Simulation summary

r2SCAN meta-GGA predicts that a chlorine interstitial in Cu5Mg (R32) has a change in cell volume induced by one extra chlorine atom of 30.3 Å³ and a difference in total cell magnetic moment (with minus without one interstitial Cl atom) of 0.00 Bohr magnetons.